DFT results

Compound & Space group & System & Functional & Remark & A_iso(⁷⁵As) [MHz] & ⁷⁵As anisotropic HFCC (A∥ − A_iso)/2 [MHz] \\
\hline
zinc-blende GaAs & F-43m & vacancy of Ga next to interstitial H, charge -1, spin 1/2, about Cs symmetry, nucleus: As with 4 Ga at 2.45 to 2.49 Å, 4.16 Å from the atom with the most spin, mean of 2 alike & PBEsol on HSE06 geometries & probably depends on the cell's size; the isotropic part lacks core polarization; in a test radical the isotropic part was over 25% off the all-electron value & 12.6 & 14.4 \\